1. CaO$_{2}$ (space group I4/mmm, no. 139), at 12 gigapascals: DD-RSH-CAM computed band gap 6.88 eV
2. NaC$_{9}$H$_{7}$O$_{7}$ (space group P$\bar{1}$, no. 2), uniaxial [001] strain of -1.5%, laterally clamped: LDA computed band gap 3.18 eV
3. ordered Hg$_{0.125}$Cd$_{0.375}$Zn$_{0.5}$Te (space group R3m, no. 160), under +3.6% shear between [0001] and [1$\bar{1}$00]: DD-r2SCANH computed band gap 1.22 eV
4. C$_{4}$H$_{9}$NO$_{4}$Se (space group Pc, no. 7), at 1 gigapascals: rVV10 computed band gap 3.48 eV
5. ordered Y$_{2}$Si$_{0.5}$Ge$_{0.5}$Te (space group Cmmm, no. 65): HSE06 computed band gap 0.00 eV
6. Bi2S2Te (space group I4/mmm): HSE06 computed band gap 0.00 eV
7. BeCaO$_{2}$ (space group I$\bar{4}$2d, no. 122), (001)-plane biaxial strain: +1.5%: DD-PBE0 computed band gap 7.46 eV
8. SnPt$_{4}$S$_{10}$ (space group C2/m, no. 12), at 6 gigapascals: HSE06+D3(BJ) computed band gap 0.59 eV
9. Y5AuIn4 (space group P4/mmm): AM05 computed band gap 0.00 eV
10. Cr4N3 (space group I4/mmm): PBEsol (remark: doubtful) computed band gap 0.00 eV
11. Pd$_{2}$AuMg (space group P4$_{2}$/mmc, no. 131), uniaxial strain ∥ [110]: +0.5%: PBEsol computed band gap 0.00 eV
12. ZrTi$_{2}$MoZn$_{2}$ (space group Cmmm, no. 65), uniaxial [001] strain of +3%, laterally clamped: r2SCAN computed band gap 0.00 eV
13. ordered CdS$_{0.75}$Se$_{0.25}$ (space group Pmm2, no. 25): HSE06 computed band gap 0.71 eV
14. TiPt$_{5}$P (space group P4/mmm, no. 123), +3% (001) biaxial strain, out-of-plane dimension fixed: PBEsol computed band gap 0.00 eV
15. SbInF$_{6}$ (space group R$\bar{3}$, no. 148), (0001)-plane biaxial strain: -0.75%: HSE06 (remark: doubtful: it relaxed to a cell whose proportions differ from the given one's by over 8%) computed band gap 4.21 eV
16. CdBH$_{5}$ (space group C2/c, no. 15), fixed ZnBH$_{5}$ cell: PBEsol+D3 computed band gap 2.31 eV
17. Ba3ZrTi2O9 (space group Pmm2), +1% biaxial strain in the (010) plane: r2SCAN computed band gap 2.56 eV
18. ordered ScCo$_{2}$Mg$_{0.5}$Zn$_{0.5}$ (space group Amm2, no. 38): HSE06 computed band gap 0.00 eV
19. In$_{2}$BiTe (space group R$\bar{3}$m, no. 166): r2SCAN+D4 computed band gap 0.00 eV
20. Sc$_{2}$Zr$_{3}$Co$_{2}$ (space group C2/m, no. 12), at 4.5 gigapascals: PBEsol computed band gap 0.00 eV
21. LaSc$_{2}$O$_{4}$ (space group Cmcm, no. 63): vdW-DF-cx computed band gap 0.00 eV
22. NbPtS2TeSe (space group P1), P1 order with 60% unlike pairs: LDA computed band gap 0.00 eV
23. PbGeTe$_{6}$ (space group P4/mmm, no. 123): HSE06 computed band gap 0.00 eV
24. ordered Ba$_{0.5}$Sr$_{0.5}$NiSn (space group Cm, no. 8): r2SCAN computed band gap 0.00 eV